First-principles data

HSE06 predicts that the (100) surface of Ti2Ru (I4/mmm) (6.1 Å film) (remark: doubtful: it includes the strain energy of another functional's geometry) has an E_surf of 2.7 J m-2. r2SCAN+rVV10 gives the (010) surface of Zr6FeCo5 (Cmmm) (20.0 Å thick) an E_surf of 2.2 J m-2. PBEsol gives the (010) surface of Hf2NiGe2 (C2/m) (7.8 Å thick) an E_surf of 2.3 J m-2. r²SCAN gives the (100) surface of ordered Hf0.5Ti0.5Ni (P21/m) (4.7 Å thick) an E_surf of 1.8 J m-2. MACE-MPA-0 (machine-learned potential) gives the (11-20) surface of NaPrS2 (R-3m) (4.1 Å thick) an E_surf of 0.6 J m-2. PBEsol gives the (001) surface of HT-TiPtGe (Pnma) (15.0 Å thick) an E_surf of 2.2 J m-2. r2SCAN+SOC predicts that the (100) surface of PdAg5 (Cmmm) (8.1 Å film) (remark: doubtful: it includes the strain energy of another functional's geometry) has an E_surf of 1.1 J m-2. MACE-MPA-0 (machine-learned potential) gives the (10-10) surface of AuSn2Sb (R-3m) (4.8 Å thick) an E_surf of 0.3 J m-2. PBEsol predicts that the (010) surface of Co2Pt6Ni (Fmmm) (11.2 Å thick) has an E_surf of 2.0 J m-2. HISS predicts that the (100) surface of KAuBr3 (C2/m) (21.5 Å thick) (remark: doubtful: it includes the strain energy of another functional's geometry) has an E_surf of 0.1 J m-2. HISS predicts that the (100) surface of B2NP (Pmn21) (12.9 Å thick) (remark: doubtful: it includes the strain energy of another functional's geometry) has an E_surf of 0.0 J m-2. HSE06 predicts that the (110) surface of V5RhPt4 (P4/mmm) (5.7 Å film) (remark: doubtful: it includes the strain energy of another functional's geometry) has an E_surf of 2.9 J m-2.